| compound | symmetry | case | functional | remark | result |
|---|---|---|---|---|---|
| bixbyite In2O3 | - | defect pair of an In monovacancy and In-site Hf | r2SCAN | the host may rearrange around Hf_In–v_In(+1) | binding energy of the complex ((Hf_In–V_In)^1+ formed from Hf_In^1+ + V_In^0, > 0 is attractive) 0.52 eV |
| LuNi2O4 | #227 | (100)-oriented surface, top layer a half layer of Lu, then 2 O | r2SCAN | - | vacuum work function 5.0 eV |
| tetradymite-type Sb2Te2Se | - | (0001)-oriented surface, top layer Te, then Sb | r²SCAN+rVV10 | - | cleavage energy Ecl 19.8 meV Å⁻²; isotropic surface stress f (tensile positive) 0.1 N/m |
| alpha-GaN | - | defect pair of N-site O and N-site C | r2SCAN | - | binding energy of the complex ((C_N–O_N)^1+ formed from C_N^0 + O_N^1+, > 0 is attractive) 0.10 eV; binding energy of the complex ((C_N–O_N)^0 formed from C_N^1- + O_N^1+, > 0 is attractive) 0.51 eV |
| cubic CdTe | - | defect pair of Te-site Cl and Cd-site Ag | r2SCAN | - | binding energy of the complex ((Ag_Cd–Cl_Te)^0 formed from Ag_Cd^1- + Cl_Te^1+, > 0 is attractive) 0.49 eV |
| BaAgAuBi2 | #11 | (010)-oriented surface, top layer BaAgAuBi2, then BaAgAuBi2 | r²SCAN+rVV10 | - | isotropic surface stress f (tensile positive) 1.4 N/m |
| Al2GeSe | #122 | Se-site N, at the defect's most favorable μ limit | r²SCAN with HSE06 band edges | - | formation energy E_f of the defect with charge 0 for a Fermi level at the top of the valence band 2.93 eV; formation energy E_f of the defect with charge -1 for a Fermi level at the top of the valence band 2.98 eV |
| Sr6CaZr(BO3)6 | #148 | O monovacancy, frac. coords [0.01, 0.26, 0.19], Wyckoff symbol 18f | DD-RSH-CAM | - | (2+/0) charge transition level above the VBM 5.52 eV; (2+/0) charge transition level below the CBM 2.76 eV; acceptor ionization energy (0/1−) 6.98 eV; (0/1−) charge transition level below the CBM 1.30 eV |